[HSE06 on r2SCAN+rVV10 geometries] antipolar orthorhombic (Pbca) HfO2 with Ca on 3.12% of the cation sites and W on 3.12% of the cation sites, stress-free, one quasi-random Hf30CaWO64 cell (remark: not checked against measurements): ΔE_HOMO relative to the polar Pca2_1 phase, aligned at the anions = -0.12 eV, CBM position referenced to the CBM of the polar Pca21 phase, using anion alignment = -0.04 eV
[HSE06 on r2SCAN+rVV10 geometries] antipolar orthorhombic (Pbca) Hf0.5Zr0.5O2 with Se on 1.56% of the anion sites, fully relaxed Hf16Zr16O63Se supercell, one special quasi-random structure (remark: not checked against measurements): ΔE_HOMO relative to the polar Pca2_1 phase, aligned at the anions = 0.11 eV, CBM position referenced to the CBM of the polar Pca21 phase, using anion alignment = -0.02 eV
[HSE06 on r2SCAN+rVV10 geometries] Pbcn-phase Hf0.5Zr0.5O2 with Sc and W substituting 12.5% and 6.25% of the cations, respectively, fully relaxed Hf13Zr13Sc4W2O64 supercell, one special quasi-random structure (remark: not checked against measurements): ΔE_HOMO relative to the polar Pca2_1 phase, aligned at the anions = -0.30 eV, CBM position referenced to the CBM of the polar Pca21 phase, using anion alignment = 0.24 eV
[HSE06 on r2SCAN+rVV10 geometries] monoclinic ZrO2:(N,F) (P21/c, N on 3.12% and F on 3.12% of anion sites), Zr32O60N2F2 periodic cell, no epitaxial constraint, relaxed lattice (remark: not checked against measurements): ΔE_HOMO relative to the polar Pca2_1 phase, aligned at the anions = 0.02 eV, CBM position referenced to the CBM of the polar Pca21 phase, using anion alignment = -0.25 eV
[HSE06 on r2SCAN+rVV10 geometries] P21/c HfO2 with 12.5% of the cations replaced by Al and 6.25% by Mo, fully relaxed Hf26Al4Mo2O64 supercell, one special quasi-random structure (remark: not checked against measurements): ΔE_HOMO relative to the polar Pca2_1 phase, aligned at the anions = 0.09 eV, CBM position referenced to the CBM of the polar Pca21 phase, using anion alignment = 0.18 eV
[HSE06 on r2SCAN+rVV10 geometries] tetragonal (P42/nmc) HfO2 with La on 12.5% of the cation sites and charge-compensating vacancies on 3.12% of the O sites, the dopants clustered on neighbouring sites, Hf28La4O62 periodic cell, no epitaxial constraint, relaxed lattice (remark: not checked against measurements; the polar phase is strongly distorted; the tetragonal cell is distorted, and is tetragonal only on average): ΔE_HOMO relative to the polar Pca2_1 phase, aligned at the anions = 0.03 eV, CBM position referenced to the CBM of the polar Pca21 phase, using anion alignment = -0.02 eV